Computed values

WC gives monoclinic WHfO5 (space group No. 6) a theoretical VBM–CBM gap of 0.35 eV.
GGA-PBE predicts that monoclinic ordered TiSi0.5Ge0.5 (space group No. 12) ((010) in-plane biaxial strain of -3.6%) has a theoretical VBM–CBM gap of 0.00 eV.
PBE0 predicts that Pb2TeS (space group R-3m) (+3% biaxial strain in the (0001) plane, other dimensions held) has a theoretical VBM–CBM gap of 1.73 eV.
r²SCAN+rVV10 predicts that orthorhombic Ti2PbCaO5S (space group No. 38) (5 GPa) has a theoretical VBM–CBM gap of 1.85 eV.
LDA gives HfZrO4 (space group Pmmn) (+1.6% biaxial strain in the (001) plane) a theoretical VBM–CBM gap of 3.80 eV.
r²SCAN+D3(BJ)-ATM gives InGaTe3 (space group R32) a theoretical VBM–CBM gap of 0.00 eV.
GLLB-SC gives tetragonal Al2ZnSe4 (space group No. 82) a theoretical VBM–CBM gap of 3.67 eV. Experiment gives it a band gap of 3.68 eV (single crystal, 10 K, direct, from A exciton series limit, E||c, excitonic reflection spectra).
HSE06@PBE predicts that InGa3Al2N6 (space group Cm) (-1% uniaxial strain along [010]) has a theoretical VBM–CBM gap of 3.02 eV.
LDA gives tetragonal Zr2BiAuO6 (space group No. 123) (6 GPa) a theoretical VBM–CBM gap of 0.00 eV.
HSE06@PBE predicts that KMgSb (space group P4/nmm) (-3% biaxial strain in the (110) plane) has a theoretical VBM–CBM gap of 1.87 eV.
HSE06@PBE gives rhombohedral ordered In0.5Ga0.5AlO3 (space group No. 146) (4 GPa) a theoretical VBM–CBM gap of 4.82 eV.
GW (G₀W₀@PBE) predicts that Sr2ZnN2 (space group I4/mmm) has a theoretical VBM–CBM gap of 1.68 eV.